| compound | space group | system | functional | result |
|---|---|---|---|---|
| MnC2 | #191 | lattice parameters set to MnB2 values | DFT-r2SCAN | mean nearest-neighbour distance 1.923 Å; mean bond length between the C site and its 3 nearest neighbours 1.735 Å |
| gallium phosphide | #225 | lattice parameters set to InP values | DFT-r2SCAN | mean nearest-neighbour distance 2.747 Å; mean bond length between the Ga site and its 6 nearest neighbours 2.747 Å |
| PdAgC2 | #194 | lattice parameters set to PdAgO2 values | DFT-r2SCAN | mean nearest-neighbour distance 2.082 Å; mean bond length between the C site and its 4 nearest neighbours 2.093 Å |
| Ta2WSiC4 | #156 | +1.6% biaxial (0001) strain at constant perpendicular cell length | DFT-r2SCAN | mean nearest-neighbour distance 1.996 Å; shortest C–neighbor distance in the first coordination shell 1.928 Å; distance from C to its farthest first-shell neighbor 2.178 Å |
| CaCo2SiSb | #107 | +2.4% biaxial (001) strain at constant perpendicular cell length | DFT-r2SCAN | mean nearest-neighbour distance 2.488 Å; shortest Sb–neighbor distance in the first coordination shell 2.508 Å; distance from Sb to its farthest first-shell neighbor 2.508 Å |
| Rb3ZnF6 | #2 | lattice parameters set to K3ZnF6 values | DFT-PBEsol | mean nearest-neighbour distance 2.137 Å; mean bond length between the Rb site and its 6 nearest neighbours 2.706 Å |
| Lu3RhNi2 | #123 | lattice parameters set to Sc3RhNi2 values | DFT-r2SCAN | mean nearest-neighbour distance 2.735 Å; avg. 1NN shell distance (Lu site) 2.890 Å |
| c-boron arsenide | - | uniaxial strain ∥ [001]: +2%, transverse dimensions constant | DFT-r2SCAN | mean nearest-neighbour distance 2.087 Å; shortest B–neighbor distance in the first coordination shell 2.087 Å; distance from B to its farthest first-shell neighbor 2.087 Å |
| CoAl4 | #139 | shear strain of +3.38% between the [110] and [001] directions | DFT-r2SCAN | mean nearest-neighbour distance 2.562 Å; shortest Al–neighbor distance in the first coordination shell 2.434 Å; distance from Al to its farthest first-shell neighbor 2.974 Å |
| TiTeHI | #160 | lattice parameters set to TiSeHI values | HSE06+D3 | mean nearest-neighbour distance 2.385 Å; mean bond length between the Te site and its 6 nearest neighbours 2.731 Å |
| PbZn4Se3Te2 | R3m | on the lattice of CdZn4Se3Te2 | DFT-r2SCAN | mean nearest-neighbour distance 2.514 Å; mean bond length between the Pb site and its 4 nearest neighbours 3.023 Å |
| RuAl3 | #59 | lattice parameters set to AgAl3 values | DFT-r2SCAN | mean nearest-neighbour distance 2.608 Å; mean bond length between the Ru site and its 12 nearest neighbours 2.775 Å |
| Mg4Au4GaSn3 | P-43m | on the lattice of Mg4Au4Al3Ga | DFT-r2SCAN | mean nearest-neighbour distance 2.657 Å; mean bond length between the Sn site and its 4 nearest neighbours 2.706 Å |
| Sr2BaIn | #99 | lattice parameters set to Sr2BaAl values | DFT-r2SCAN | mean nearest-neighbour distance 3.670 Å; mean bond length between the In site and its 8 nearest neighbours 3.538 Å |
| Ni2In2SnSb | #115 | lattice parameters set to Au2In2SnSb values | DFT-PBEsol | mean nearest-neighbour distance 2.844 Å; mean bond length between the Ni site and its 8 nearest neighbours 2.878 Å |
| Mg2CdZnSe4 | #160 | lattice parameters set to Mg2CdZnS4 values | DFT-HSE06 | mean nearest-neighbour distance 2.431 Å; mean bond length between the Se site and its 4 nearest neighbours 2.453 Å |